Computed values

crystal & space group & system & functional & remark & energy relative to the most stable terrace site [eV] \\
\hline
Mo (molybdenum) & Im-3m & B atom adsorption on the (110) surface, (5 4 -1) vicinal, unreconstructed, [1-11] step direction, terrace width 11.5 Å, 1 B/8.1 Å of step, B at step with 2 Mo(foot) + 1 Mo(terrace) + 1 Mo(edge) neighbours & GGA-PBEsol & not checked against measurements & -0.47 \\
Co (cobalt metal) & Fm-3m & H atom adsorption on the (111) surface, stepped (332) slab, no reconstruction, step type: B (close-packed, triangular microfacet), terrace width: 11.3 Å, coverage: 1 H per 7.3 Å of step, site: fcc hollow at step, Co coordination: 2 edge + 1 terrace & GGA-PBEsol & not checked against measurements & -0.04 \\